Simulation summary

[SCAN] Ti₆CN₅ (space group No. 10) (remark: doubtful: it includes the strain energy of another functional's geometry): energy of formation = -1.85 eV per atom
[r2SCAN+rVV10] MnP₂SnS₆ (space group No. 5) (remark: doubtful: it includes the strain energy of another functional's geometry): energy of formation = -0.57 eV per atom